First-principles data

Crystal & Symmetry & Theory & Result \\
\hline
Sr3PtSb2 & Pnma & r2SCAN+rVV10 & mean net atomic charge of Sr from Bader analysis 1.37 e; mean net atomic charge of Pt from Bader analysis -1.31 e; mean net atomic charge of Sb from Bader analysis -1.40 e \\
monoclinic Tl$_2$USnSe$_4$ & P2/m & r2SCAN+rVV10 & mean net atomic charge of Tl from Bader analysis 0.55 e; mean net atomic charge of U from Bader analysis 1.93 e; mean net atomic charge of Sn from Bader analysis 0.96 e; mean net atomic charge of Se from Bader analysis -1.00 e \\
tetragonal RhIr$_4$ & I4/m & r²SCAN & imaginary part of the interband dielectric function at 3 eV 17; imaginary part of the interband dielectric function at 5 eV 4.8 \\
NaLiZn2F8 & C2/m & r²SCAN & E$_f$ -2.29 eV per atom \\